Calculated properties

* bilayer of α-In2Se3-type In2S3 (fourfold side up) on α-In2Se3-type In2S3 (fourfold side down) midway between AbBcA BaCcB and AbBcA CbAaC stacking, under 1 GPa of vertical compressive stress, atomic planes lettered upward, capitals mark anions: HSE06-D3(BJ) on r²SCAN+rVV10 geometries (remark: not checked against measurements; a layer's own planes slip at some shifts, so it may keep its form only by symmetry; sensitive to the layer spacing, which this method didn't relax) energy (enthalpy) relative to AbBcA BaCcB stacking 42.16 meV per unit cell